Simulation summary

When BiCdAgY₅ in Fmmm is calculated with DFT (r2SCAN), the cell volume per atom is 28.1 Å^3/atom.